Simulation summary

* adsorbate-free Si(100) with buckled Si-Si dimers in a p(2×2) arrangement, O atom (bonded to C and Si, and to Si of the surface) of intact adsorbed Si(OEt)4, coverage 0.85 per nm²: HSE06 ΔSCF on r²SCAN+rVV10 geometries (remark: not checked against measurements; at best metastable, as a reacted form is lower) O 1s XPS chemical shift with respect to gaseous tetraethyl orthosilicate (O bonded to C and Si) 1.36 eV
* OH-terminated m-HfO2(-111) (terminal OH: 2.3 nm⁻², bridging OH: 2.3 nm⁻²), O atom (in C9H21O3Ti; bonded to C and Ti, and to Hf of the surface; one of 2 alike) of the adsorbed product of the step O-H* + Ti(OiPr)4 → O-Ti(OiPr)3* + iPrOH, coverage 0.76 per nm²: r²SCAN ΔSCF on r²SCAN+rVV10 geometries (remark: not checked against measurements; the product may have lower forms) core-level O 1s binding-energy shift (relative to O bonded to C and Ti in gaseous Ti(OiPr)4) -0.07 eV, initial-state part of the O 1s shift (relative to O bonded to C and Ti in gaseous Ti(OiPr)4) 0.94 eV, final-state (screening) part of the O 1s shift (relative to O bonded to C and Ti in gaseous Ti(OiPr)4) -1.01 eV
* amorphous oxide with a metal composition of In:Ga:Zn = 1:1:4, O atom (neighbours Zn at 1.99 Å (which has 3 O), Zn at 2.00 Å (4 O), Zn at 2.03 Å (4 O), In at 2.10 Å (5 O); 3.02 Å from the defect) at interstitial H (charge -1; as H on metal; nearest metals Zn at 1.7 Å, Zn at 1.7 Å, In at 2.8 Å, Ga at 3.0 Å and Zn at 3.4 Å): r²SCAN ΔSCF (remark: not checked against measurements; a learned potential made the glass; usually not the lowest form at this charge; without the cell's charged background, about 0.2 eV higher per unit of positive charge) O 1s XPS binding energy shift vs. the mean over O atoms in the defect-free film -0.03 eV
* amorphous oxide with a metal composition of In:Ga:Zn = 1:3:6, O atom (neighbours Ga at 1.88 Å (which has 5 O), Zn at 2.00 Å (4 O), In at 2.11 Å (5 O); 2.81 Å from the defect) at interstitial H (charge -1; as H on metal; nearest metals Zn at 1.7 Å, In at 1.9 Å, Zn at 2.8 Å, Zn at 2.9 Å and Zn at 3.2 Å): r²SCAN ΔSCF (remark: not checked against measurements; a learned potential made the glass; usually not the lowest form at this charge; without the cell's charged background, about 0.2 eV higher per unit of positive charge) O 1s XPS binding energy shift vs. the mean over O atoms in the defect-free film -0.70 eV
* amorphous In-Ga-O with In:Ga = 3:1, O atom (of a hydroxyl; neighbours In at 2.17 Å (which has 5 O), In at 2.32 Å (6 O), In at 2.37 Å (6 O); H at 0.978 Å; 0.98 Å from the defect) at interstitial H (charge -1; as a hydroxyl; nearest metals In at 2.6 Å, In at 2.7 Å, In at 2.8 Å, In at 2.9 Å and In at 3.1 Å): HSE06 ΔSCF on r²SCAN geometries (remark: a learned potential made the glass; it may ionize in a larger cell; metals trap two of the electrons, and in HSE06 such forms are almost never as stable as charge +1; without the cell's charged background, about 0.2 eV higher per unit of positive charge) O 1s XPS binding energy shift vs. the mean over O atoms in the defect-free film 1.70 eV
* HfO2 film on the GaAs(110) substrate, O atom (bonded to 1 Ga at 1.82 Å and 1 Hf at 1.89 Å with an angle of 149°; at the interface) in a stack: PBEsol ΔSCF on HSE06 geometries (remark: atoms' shifts narrowly missed their lab check; one small model of the interface) core-level shift (CLS) of O 1s from its mean binding energy at interior sites of the amorphous HfO2 -1.34 eV, initial-state contribution to the O 1s core-level shift relative to the mean line inside the amorphous HfO2 -1.00 eV, O 1s final-state shift vs. the mean BE inside the a-HfO2 layer -0.34 eV
* amorphous oxide with a metal composition of In:Ga:Zn = 1:1:2, O atom (neighbours Ga at 1.92 Å (which has 5 O), Zn at 2.04 Å (4 O), Zn at 2.14 Å (4 O), In at 2.19 Å (6 O); 2.29 Å from the defect) at an O vacancy holding one H (charge +1; as H on metal; the missing O was bonded to 1 In, 1 Ga and 2 Zn; nearest metals Zn at 1.6 Å, In at 2.0 Å, Ga at 2.5 Å, Zn at 3.1 Å and Zn at 3.3 Å): LAK ΔSCF on r²SCAN geometries (remark: not checked against measurements; a learned potential made the glass; includes a lasting rearrangement of the glass; without the cell's charged background, about 0.2 eV higher per unit of positive charge) O 1s XPS binding energy shift vs. the mean over O atoms in the defect-free film -0.02 eV
* a-InGaZnO4 at a low density of 5.53 g/cm³, O atom (of a hydroxyl; neighbours Zn at 1.93 Å (which has 4 O), Zn at 1.98 Å (5 O); H at 0.973 Å; 0.97 Å from the defect) at interstitial H (charge -1; as a hydroxyl; nearest metals Zn at 2.4 Å, Zn at 2.6 Å, In at 2.8 Å, Zn at 3.2 Å and In at 3.3 Å): r²SCAN ΔSCF (remark: a learned potential made the glass; metals trap two of the electrons, and in HSE06 such forms are almost never as stable as charge +1; without the cell's charged background, about 0.2 eV higher per unit of positive charge) O 1s XPS binding energy shift vs. the mean over O atoms in the defect-free film 0.64 eV